LaYScAlO$_{6}$ (space group P2$_{1}$) by r²SCAN => MCIA on the silicon (001) substrate for mismatch up to 2% 30 Å², epitaxial strain on Si(001) (best simple match) 1.0 %